Computed values

r2SCAN shifted to the HSE06 gap gives TlAlCr₂O₈ [C2/m] a direct optical absorption onset E_onset at 1 μm⁻¹ of 3.65 eV, a calculated onset energy in excess of the band gap E_g of 0.14 eV, a direct optical absorption onset E_onset at 10 μm⁻¹ of 3.74 eV, a direct optical absorption coefficient α at λ = 589 nm of 0.00 per μm and a photovoltaic efficiency limit of a 0.5 μm film from direct optical transitions of 0.7 %.
r²SCAN predicts that MnRhGe [Ima2] has a mean ε2 over 800–2500 nm (interband only, no Drude term) of 30.
r²SCAN gives SrCaSi [Pnma] an E_f of -0.55 eV/atom.
r2SCAN+rVV10 predicts that La3N2 [P-3m1] has a partial DOS of La 5d states at E_F per eV and La atom of 0.58, a partial DOS of La 4f states at E_F per eV and La atom of 0.080 and a partial DOS of N 2p states at E_F per eV and N atom of 0.061.
r2SCAN+U predicts that FeV2(PO4)3 [P-1] has an elastic constant C45 of -6.9 GPa, an elastic constant C46 of -2.7 GPa and an elastic constant C56 of 1.6 GPa.
r²SCAN predicts that Hf₂ZrIrCu₂Al₃ [Amm2] has an interband contribution to ε_2 at 3 eV of 13 and an interband contribution to ε_2 at 5 eV of 8.8.
r2SCAN+rVV10 gives Na3LaU2Te6 [C2/m] a 5s orbital population per Te atom (occupied states) of 1.7, a barycentre of the filled part of the Te 5s band referenced to the valence band edge E_v of -11.05 eV, a 5p orbital population per Te atom (occupied states) of 4.7 and a barycentre of the filled part of the Te 5p band referenced to the valence band edge E_v of -2.66 eV.
r²SCAN gives Ti₂Ir₅Ge [Pbam] a 4p orbital population per Ge atom (occupied states) of 3.0 and a normalized first moment of the occupied Ge 4p projected density of states about E_F of -5.20 eV.